When gaseous (CH3)2NC(N)NCH(CH3)2 is calculated with ωB97M-V//ωB97X-D3(BJ) (remark: not checked against measurements), the AIE (cation rearranges) is 4.95 eV.
We ran CCSD(T)//ωB97X-D3(BJ) on gaseous Sb(SiMe3)2 (name: bis(trimethylsilyl)antimony) (remark: not checked against measurements; a ground state's spin is unsure) and found that its adiabatic ionization potential is 7.21 eV.
We ran r2SCAN-D4//ωB97X-D3(BJ) on gaseous ZnMe(CH2Ph) (name: (benzyl)(methyl)zinc) (remark: not checked against measurements) and found that its adiabatic ionization potential is 7.40 eV.
When gaseous RuMeF2 (name: difluoro(methyl)ruthenium) is calculated with B2GP-PLYP-D3(BJ)//ωB97X-D3(BJ) (remark: not checked against measurements; a ground state's spin is unsure), the adiabatic ionization potential is 9.64 eV.
When gaseous Al(CH2SiMe3)Cl (name: chloro(trimethylsilylmethyl)aluminium) is calculated with ωB97M-V//ωB97X-D3(BJ) (remark: not checked against measurements), the AIE (cation rearranges) is 6.14 eV.
When gaseous CrF5 (name: chromium pentafluoride) is calculated with ωB97M-V//ωB97X-D3(BJ) (remark: not checked against measurements; a ground state's spin is unsure; spin-contaminated), the adiabatic ionization energy (cation is a weakly bound complex of fragments) is 13.04 eV.
We ran PBE0-D3(BJ)//ωB97X-D3(BJ) on gaseous Mn(MeCp)(CO)3 (name: tricarbonyl(methylcyclopentadienyl)manganese) (remark: the double hybrid and the other functionals disagree) and found that its adiabatic ionization potential is 7.49 eV.
When gaseous HCl (name: hydrogen chloride) is calculated with PBE0-D3(BJ)//ωB97X-D3(BJ) (remark: not checked against measurements), the adiabatic ionization potential is 12.60 eV.
When gaseous GaI3 (name: gallium triiodide) is calculated with PBE0-D3(BJ)//ωB97X-D3(BJ) (remark: not checked against measurements), the adiabatic ionization potential is 9.18 eV and the electron affinity (adiabatic) is 2.18 eV.
When gaseous CrOCl (name: chlorooxochromium) is calculated with PBE0-D3(BJ)//ωB97X-D3(BJ) (remark: not checked against measurements; a ground state's spin is unsure), the adiabatic ionization potential is 9.28 eV.
When gaseous Ni(NH2) (name: amidonickel) is calculated with ωB97M-V//ωB97X-D3(BJ) (remark: not checked against measurements; the double hybrid and the other functionals disagree), the adiabatic ionization potential is 7.58 eV.
We ran CCSD(T)//ωB97X-D3(BJ) on gaseous CoMe(CO)2 (name: dicarbonyl(methyl)cobalt) (remark: not checked against measurements; a ground state's spin is unsure; spin-contaminated) and found that its adiabatic ionization potential is 7.51 eV.
We ran CCSD(T)//ωB97X-D3(BJ) on gaseous CCl4 (name: carbon tetrachloride) (remark: not checked against measurements) and found that its adiabatic ionization energy (cation is a weakly bound complex of fragments) is 10.80 eV and its AEA (highly stretched anion) is 1.02 eV.
When gaseous Sc(OH) (name: hydroxoscandium) is calculated with B2GP-PLYP-D3(BJ)//ωB97X-D3(BJ) (remark: not checked against measurements), the adiabatic ionization potential is 6.29 eV, the electron affinity at the fixed neutral geometry is 0.26 eV, the electron affinity (adiabatic) is 0.42 eV and the VDE (anion) is 0.58 eV.
When gaseous MnI(CO)3 (name: tricarbonyliodomanganese) is calculated with ωB97M-V//ωB97X-D3(BJ) (remark: not checked against measurements; far from the other functionals; a ground state's spin is unsure), the adiabatic ionization potential is 6.71 eV.
We ran B2GP-PLYP-D3(BJ)//ωB97X-D3(BJ) on gaseous SiCl3 (name: silicon trichloride) and found that its adiabatic ionization potential is 7.83 eV and its electron affinity (adiabatic) is 2.85 eV.
We ran r2SCAN-D4//ωB97X-D3(BJ) on gaseous H2O (name: water) (remark: not checked against measurements) and found that its adiabatic ionization potential is 12.36 eV.
When gaseous CFClBr (name: bromochlorofluoromethyl radical) is calculated with ωB97M-V//ωB97X-D3(BJ), the adiabatic ionization potential is 8.01 eV.
We ran CCSD(T)//ωB97X-D3(BJ) on gaseous AlF2(NH2) (name: amidodifluoroaluminium) (remark: not checked against measurements) and found that its adiabatic ionization potential is 10.21 eV, its electron affinity (adiabatic) is 0.29 eV and its VDE (anion) is 1.26 eV.
We ran r2SCAN-D4//ωB97X-D3(BJ) on gaseous GaH2(NiPr2) (name: (diisopropylamido)dihydridogallium) (remark: not checked against measurements) and found that its adiabatic ionization potential is 7.20 eV.
We ran ωB97M-V//ωB97X-D3(BJ) on gaseous TeO2Br (name: bromodioxotellurium) (remark: not checked against measurements) and found that its AIE (cation rearranges) is 9.34 eV, its electron affinity at the fixed neutral geometry is 4.15 eV, its electron affinity (adiabatic) is 4.45 eV and its VDE (anion) is 4.65 eV.
When gaseous Cr(CO)6 (name: hexacarbonylchromium) is calculated with r2SCAN-D4//ωB97X-D3(BJ) (remark: the double hybrid and the other functionals disagree), the adiabatic ionization potential is 8.61 eV.
When gaseous ScMe (name: methylscandium) is calculated with PBE0-D3(BJ)//ωB97X-D3(BJ) (remark: not checked against measurements), the adiabatic ionization potential is 6.08 eV, the electron affinity at the fixed neutral geometry is 0.55 eV, the electron affinity (adiabatic) is 0.65 eV and the VDE (anion) is 0.74 eV.
When gaseous ZrO (name: zirconium monoxide) is calculated with B2GP-PLYP-D3(BJ)//ωB97X-D3(BJ) (remark: this method's mean absolute error is over its lab check's limit; a ground state's spin is unsure), the adiabatic ionization potential is 6.76 eV.